DFT results

r2SCANh gives gallium monoxide (Imm2) a volume per atom of 15.2 A^3/atom.
r2SCAN gives Cd2HfO4 (C2/m) a volume per atom of 13.5 A^3/atom.